Computed values

- OH-terminated m-ZrO2(-111) (4.5 bridging OH nm⁻²), surface Zr atom (bonded to 6 O, and to Cl of the adsorbate; 1.5 Å below the adsorbate-free surface's top heavy atom) beside reacted SiH2Cl2 (split into SiH2 (on O) and 2 × Cl (on Zr)), surface concentration Γ = 0.75 nm⁻²: HSE06 ΔSCF on r²SCAN+rVV10 geometries (remark: its lab check passed, but had no case like this; its calibration, in a metal, may not carry over; other products may be lower; less sure for a transition metal in a compound) core-level Zr 3d5/2 binding energy (from the vacuum level of the adsorbate-free surface, calibrated to one measured line) 185.91 eV
- Si28B24N54C8H10 model of amorphous SiBCN with 8 at.% hydrogen, reaction Si-N + H2 → Si-H + H-N of one molecule with one Si-N bond, one site picked for a low TS, d(Si–N) = 1.82 Å, CN(attacked Si) = 4 N, CN(leaving N) = 1 B + 2 Si, angles to the bond at N = 78°, 136°: r²SCAN+rVV10 (remark: this method missed its lab check on reaction energies; the glass is a bond-switching model; other bonds change too; this glass's gap and easiest reactions may be those of defects; the molecule splits at another bond first) free energy of reaction (each gas at 1 bar, 25 °C) 1.01 eV, free energy of reaction (each gas at 1 bar, 400 °C) 1.55 eV, free energy of reaction (each gas at 1 bar, 900 °C) 2.30 eV
- Hf0.75Zr0.25O2:Sr (Pca2₁, 6.25% cation-site substitution, 3.12% of O sites vacant for charge balance), unstressed, disorder represented by a single Hf23Zr7Sr2O62 quasirandom cell: LDA (remark: not checked against measurements) mean optical permittivity 5.11
- gaseous NiF, name: nickel monofluoride: PBE0-D3(BJ)//ωB97X-D3(BJ) (remark: not checked against measurements; not a one-electron transition, so may not be a spectrum's first strong band) vertical electron affinity 1.47 eV